| formula | space group | system | functional | remark | result | experiment |
|---|---|---|---|---|---|---|
| B1 aluminium nitride | - | (110) slab, 4.3 Å thick film | PBE+D4 | - | work function Φ 4.49 eV | AlN (P63mc): work function = 4.7 eV |
| Cd3SSeTe | Imm2, no. 44 | (010) slab, 11.1 Å thick film | PBE | - | calculated minimum direct band gap 1.051 eV | - |
| GaAlNAs | R3m, no. 160 | neutral Al monovacancy, 28-atom supercell | LDA | - | average DOS within approximately ±0.4 eV of the Fermi level 0.149 states/eV per atom | - |
| Ti (titanium) | - | (10-10)-oriented film, thickness of about 13 Å, with substitution of the outermost Ti by Co | PBE | - | average DOS within approximately ±0.2 eV of the Fermi level 1.183 states/eV per atom | - |
| NiSe (nickel monoselenide) | P4/nmm, no. 129 | nanosheet, 1L | MACE-MPA-0 (machine-learned potential) | doubtful: it includes the strain energy of another functional's geometry | E_form -0.14 eV per atom | - |
| GeSc2Te4 | I-4m2, no. 119 | - | HSE06 | - | calculated minimum direct band gap 0.847 eV | - |
| Al2TeSe | R3m, no. 160 | nanosheet, 1L | PBEsol+D3(BJ) | - | calculated minimum direct band gap 1.867 eV | - |
| CdHg5Se5S | Pm, no. 6 | - | PBE | - | density 7.148 g/cc; mean nearest-neighbor separation 2.664 angstrom; unit-cell edge length a 7.597 angstrom; b-axis lattice constant 4.390 angstrom; lattice parameter c 10.74 angstrom; conventional-cell β 90.04 degrees | - |